Simulation summary

According to r2SCAN+rVV10, a substrate-free ZrO2 film with a thickness of 8 cation layers, cut parallel to the (101) plane of the polar Pca21 crystal (polar axis along c, 1×2 cell, F⁻ adsorption on the positive face and F-for-O substitution on the negative face, 1 of each per 74 Å² cell) (remark: the same calculation in HSE06 missed its lab check; the k-mesh can miss a band edge) has an IE from the bulk valence band edge (P⁺ face) of 7.39 eV and a bulk-referenced ionization potential of the negatively polarized surface of 7.51 eV. According to one-shot HSE06 on r2SCAN+rVV10 orbitals and geometries, a substrate-free HfO2 film with a thickness of 8 cation layers, cut parallel to the (011) plane of the polar Pca21 crystal (polar axis along c, under +3% biaxial strain, 1 OH⁻ adsorbed on the positive surface and 1 H⁺ on the negative surface per 39 Å² cell) (remark: this method missed its lab check; sensitive to the arrangement of H; the k-mesh can miss a band edge) has an IE from the bulk valence band edge (P⁺ face) of 8.34 eV and a bulk-referenced ionization potential of the negatively polarized surface of 6.53 eV. At the one-shot HSE06 on r2SCAN+rVV10 orbitals and geometries level, a freestanding (110)-oriented tetragonal Hf0.5Zr0.5O2 (P42/nmc) thin film with a thickness of 6 cation layers (indices in the a, b, c = 3.6, 3.6, 5.2 Å setting, Hf/Zr alternating plane by plane, after adsorption of 2 HF per side per 26 Å² cell) (remark: this method missed its lab check; it may have no barrier to the lower form; sensitive to the arrangement of H; only metastable; the k-mesh can miss a band edge) shows a depth of the bulk valence band maximum below the average of the two surface vacuum levels of 8.25 eV. At the r2SCAN+rVV10 level, a (-201)-oriented freestanding β-Ga2O3 (C2/m) film 6 cation layers thick (1 H2O adsorbed per side per 45 Å², (2×1) surface unit cell, indices of the 12.2 × 3.0 × 5.8 Å bulk cell) (remark: not checked against measurements; sensitive to the arrangement of H; the k-mesh can miss a band edge) shows an ionisation energy (mean of both faces) of 7.34 eV, an EA (average of both surfaces) of 4.51 eV and a calculated electronic band gap (counting any surface states) of 2.83 eV. According to r2SCAN+rVV10, a freestanding (110)-oriented rutile SnO2 (P42/mnm) film 4 cation layers thick (nothing adsorbed on either face) (remark: not checked against measurements; the k-mesh can miss a band edge) has an ionisation energy (mean of both faces) of 7.84 eV, an EA (average of both surfaces) of 6.43 eV and a calculated electronic band gap (counting any surface states) of 1.41 eV. At the r2SCAN+rVV10 level, a free-standing (100) film of 7 cation layers cut from body-centred tetragonal (P42/mnm) GaN (indexed on a 5.5 × 5.5 × 3.2 Å cell, bare) (remark: not checked against measurements; the k-mesh can miss a band edge) shows an ionisation energy (mean of both faces) of 5.85 eV, an EA (average of both surfaces) of 3.61 eV and a calculated electronic band gap (counting any surface states) of 2.24 eV. At the r2SCAN+rVV10 level, a free-standing (001) film of 6 cation layers cut from monoclinic (P21/c) HfO2 (2×1 cell, bare, doped with 1 Al for Hf and 1 interstitial H per 53 Å² cell, dopants in the middle layers) (remark: not checked against measurements; the k-mesh can miss a band edge) shows a depth of the valence band maximum below the higher of the two surface vacuum levels of 7.41 eV, an ionization potential (IP) at the face with the lower vacuum level of 7.36 eV, an electron affinity (E_vac − E_C), higher-E_vac face of 3.22 eV, an electron affinity (EA) on the lower-vacuum-level side of 3.17 eV and a calculated electronic band gap (counting any surface states) of 4.19 eV. According to one-shot HSE06 on r2SCAN+rVV10 orbitals and geometries, the 4-cation-layer free-standing (100) slab of C2/m θ-Al2O3 (orientation given in the axes of a 11.8 × 2.9 × 5.6 Å cell, both faces clean) (remark: not checked against measurements; the k-mesh can miss a band edge) has an ionisation energy (mean of both faces) of 8.08 eV, an EA (average of both surfaces) of 1.87 eV and a calculated electronic band gap (counting any surface states) of 6.21 eV.